Calculations on substitutional S (for Al) at the NiAl/wurtzite-AlN (110)/(000-1) coincidence interface, AlN N-terminated (one solute atom per 0.93 nm², matched at 8:11 surface cells, rotated by 12.4°, AlN strained by 3.7% and -2.7%) with r2SCAN meta-GGA (remark: not checked against measurements; an idealized interface, with no sites tried inside the AlN; a lower, rearranged form isn't counted; the conductor would break within itself first) yield a free surface segregation energy, bulk NiAl substitutional site → NiAl fracture surface (negative when surface-bound) of -3.43 eV.